DFT results

At the scalar-relativistic CCSD(T) level, an isolated pair of neutral O and Na atoms (lowest electronic state found, relative to the separate atoms) (remark: not checked against measurements) shows a pair interaction energy at an interatomic distance of 0.07 Å of 11404.9 eV, a pair interaction energy at an interatomic distance of 0.1 Å of 6769.2 eV, a pair interaction energy at an interatomic distance of 0.125 Å of 4747.1 eV, a pair interaction energy at an interatomic distance of 0.15 Å of 3497.7 eV, a pair interaction energy at an interatomic distance of 0.2 Å of 2115.5 eV and a pair interaction energy at an interatomic distance of 0.25 Å of 1389.1 eV.